Computed values

DD-PBE0 predicts that an O vacancy holding one H in amorphous InGaZnO4 (mean over sites) (remark: a learned potential made the glass; not checked against measurements; in r2SCAN it would probably ionise first at some sites) has a lowest E$_{b}$, metal-bound H → OH, single hop, charge +1 of 1.37 eV and an easiest single-hop barrier for hydrogen migration among the metal cations, charge state +1 of 1.90 eV.